{"formula": "In4Au", "sg": "Ccce", "xc": "r2SCAN", "unscreened plasma energy of free electrons [eV]": 6.59, "least unscreened plasma energy over polarisations [eV]": 6.14, "lowest plasmon [eV]": 10.72, "plasmonic quality −ε1/ε2 at 633 nm": 1.4, "sunlight absorbed by an opaque piece [%]": 18, "daylight through a 10 nm film [%]": 15}
{"formula": "CuV6O15", "sg": "P1", "xc": "r2SCAN+U", "mean Bader charge (Cu) [e]": 1.08, "mean Bader charge (V) [e]": 2.29, "mean Bader charge (O) [e]": -0.99}